DFT results

According to r²SCAN+U, FePdF<sub>6</sub> in C2/c has a cell volume per atom of 12.6 Å³/atom.
According to r²SCAN, ZrNb<sub>2</sub>Fe<sub>4</sub>Co (10-11) in R3m has an E<sub>surf</sub> of 2.52 J/m².
At the PBEsol+DMFT at 600 K with a fixed double counting level, Zr<sub>2</sub>V<sub>3</sub>Bi in P6<sub>3</sub>/mmc (double counting: fixed, bands: pbesol, kelvin: 600) shows a DMFT magnetic-ion character of the band-edge states (lesser of the two edge values, 0 if there is no gap or a broad band defines it) of 0.00 %.
At the r²SCAN level, Ni<sub>2</sub>CoS<sub>6</sub> in Pbca shows a magnetic moment of 0.00 μ_B/atom.
According to r²SCAN+rVV10, AgCu<sub>2</sub>PO<sub>4</sub> in P-1 has a cell volume per atom of 11.7 Å³/atom.
According to r²SCAN, LiV<sub>4</sub>O<sub>6</sub> in Ia-3 has a volumetric mass density of 4.66 g/cm3 and an E<sub>coh</sub> of 5.76 eV per atom.
At the r²SCAN level, Co<sub>5</sub>Ni<sub>3</sub> in Im-3m shows a magnetic moment of 1.48 μ_B/atom.
At the r²SCAN level, Zr<sub>7</sub>CN<sub>8</sub> in P-1 shows a modulus of rigidity of 112 GPa and an E-modulus of 281 GPa.
At the r²SCAN level, Co<sub>3</sub>Ni<sub>6</sub>Pd<sub>2</sub>H<sub>5</sub> in P-3m1 shows a modulus of rigidity of 68 GPa and an E-modulus of 182 GPa.
At the r²SCAN level, tantalum monofluoride in P-1 shows an E<sub>form</sub> of -2.04 eV per atom.
At the r²SCAN level, TaMnCo<sub>2</sub> in Fm-3m shows a bulk elastic modulus of 203 GPa.
According to r²SCAN+rVV10, diphosphorus triselenide in C2/c (spin-unpolarized) has a cell volume per atom of 26.7 Å³/atom.